Computed values

AgGaP2Se6 (Pbca) / r²SCAN+rVV10 / closest P–Se contact distance: 2.14 Å / closest Ga–Se contact distance: 2.40 Å / closest Ag–Se contact distance: 2.60 Å
Pt7InGe2 (I4/mmm, no. 139) / DFT (r2SCAN) / closest Pt–Ge contact distance: 2.49 Å / closest Pt–In contact distance: 2.86 Å
U3Ni5Al19 (Cmcm) / DFT (r2SCAN) / closest Ni–Al contact distance: 2.35 Å / shortest Al–Al distance: 2.60 Å / closest U–Al contact distance: 3.05 Å
CH5O3P (P21/c, no. 14) / r²SCAN+rVV10 / closest H–O contact distance: 1.01 Å / closest C–H contact distance: 1.09 Å / closest P–O contact distance: 1.51 Å
Ag6AuZn5 (Immm) / DFT (r2SCAN) / closest Ag–Zn contact distance: 2.67 Å / closest Ag–Au contact distance: 2.86 Å
Ac2NpO6 (Pnnm, no. 58) / DFT (r2SCAN) / closest Np–O contact distance: 2.01 Å / closest Ac–O contact distance: 2.45 Å
NaLi2CuBr4 (I-42m, no. 121) / r²SCAN+rVV10 / closest Cu–Br contact distance: 2.45 Å / closest Li–Br contact distance: 2.53 Å / closest Na–Br contact distance: 2.78 Å
Ba2CeCrO6 (I4/mmm, no. 139) / r²SCAN+U / closest Cr–O contact distance: 1.90 Å / closest Ce–O contact distance: 2.22 Å / closest Ba–O contact distance: 2.94 Å
RbAcCr2O8 (P-3m1, no. 164) / DFT (r2SCAN) / closest Cr–O contact distance: 1.59 Å / closest Ac–O contact distance: 2.48 Å / closest Rb–O contact distance: 3.05 Å
K3NpSb2Te6 (C2/m, no. 12) / r²SCAN+rVV10 / closest Sb–Te contact distance: 3.09 Å / closest Np–Te contact distance: 3.17 Å / closest K–Te contact distance: 3.46 Å
Ba8Bi3Sb2 (Cmmm, no. 65) / r²SCAN+rVV10 / closest Ba–Sb contact distance: 3.48 Å / closest Ba–Bi contact distance: 3.50 Å
AgAlO2 (I-42d, no. 122) / DFT (r2SCAN) / closest Al–O contact distance: 1.76 Å / closest Ag–O contact distance: 2.40 Å
Rb4AuICl2 (P2/m, no. 10) / r²SCAN+rVV10 / closest Rb–Cl contact distance: 3.27 Å / closest Rb–Au contact distance: 3.48 Å / closest Rb–I contact distance: 3.55 Å
Ti5Sb3S (P63/mcm) / DFT (r2SCAN) / closest Ti–S contact distance: 2.44 Å / closest Ti–Sb contact distance: 2.80 Å
Co4RhGa5 (P4/mmm) / DFT (r2SCAN) / closest Co–Ga contact distance: 2.47 Å / closest Rh–Ga contact distance: 2.58 Å
V2NiSi (P4/mmm) / DFT (r2SCAN) / closest Ni–Si contact distance: 2.47 Å / shortest V–V distance: 2.47 Å
C28H34N4O4 (P-1, no. 2) / r²SCAN+rVV10 / closest C–H contact distance: 1.08 Å / closest C–N contact distance: 1.30 Å / closest C–O contact distance: 1.35 Å / shortest C–C distance: 1.38 Å
Er5Au2Bi (I4/mcm, no. 140) / DFT (r2SCAN) / closest Er–Au contact distance: 2.96 Å / closest Er–Bi contact distance: 3.23 Å
AuI (Cmme) / r²SCAN+rVV10 / closest Au–I contact distance: 2.63 Å
Ba12PtAu6 (R-3, no. 148) / DFT (r2SCAN) / closest Ba–Pt contact distance: 3.10 Å / closest Ba–Au contact distance: 3.22 Å
Ba2CmIrO6 (Fm-3m) / DFT (r2SCAN) / closest Ir–O contact distance: 1.97 Å / shortest Cm–O bond length: 2.26 Å / closest Ba–O contact distance: 2.99 Å
TaMoIr6 (P-6m2) / DFT (r2SCAN) / shortest Ir–Ir distance: 2.70 Å / closest Mo–Ir contact distance: 2.72 Å / closest Ta–Ir contact distance: 2.74 Å
MgAu5Sb (P4/mmm, no. 123) / DFT (r2SCAN) / shortest Au–Au distance: 2.89 Å / closest Mg–Au contact distance: 2.89 Å / closest Au–Sb contact distance: 2.90 Å
BaYIn (P4/nmm) / DFT (r2SCAN) / closest Y–In contact distance: 3.15 Å / closest Ba–In contact distance: 3.53 Å
La2Ag4InSn3 (P-4m2, no. 115) / DFT (r2SCAN) / closest Ag–Sn contact distance: 2.66 Å / closest Ag–In contact distance: 2.81 Å / closest La–Sn contact distance: 3.45 Å
K3TlCr2O8 (P-3m1, no. 164) / DFT (r2SCAN) / closest Cr–O contact distance: 1.62 Å / closest K–O contact distance: 2.54 Å / closest Tl–O contact distance: 2.67 Å
C3H4LiN7O (P-1, no. 2) / r²SCAN+rVV10 / closest O–H contact distance: 1.00 Å / closest C–H contact distance: 1.08 Å / closest C–N contact distance: 1.31 Å / shortest N–N distance: 1.31 Å / closest Li–O contact distance: 1.96 Å
Co4Pt5 (I4/mmm) / DFT (r2SCAN) / shortest Co–Co distance: 2.37 Å / shortest Pt–Pt distance: 2.62 Å
EuAtBr (Pnma, no. 62) / r²SCAN+rVV10 / closest Eu–Br contact distance: 3.12 Å / closest Eu–At contact distance: 3.55 Å
RbAgUSe3 (Cmcm, no. 63) / r²SCAN+rVV10 / closest Ag–Se contact distance: 2.59 Å / closest U–Se contact distance: 2.87 Å / closest Rb–Se contact distance: 3.42 Å
CaY6Te8 (Fm-3m) / r²SCAN+rVV10 / closest Y–Te contact distance: 3.07 Å / closest Ca–Te contact distance: 3.15 Å
Sc6ZnBi2 (P-62m) / DFT (r2SCAN) / closest Sc–Zn contact distance: 2.76 Å / closest Sc–Bi contact distance: 3.02 Å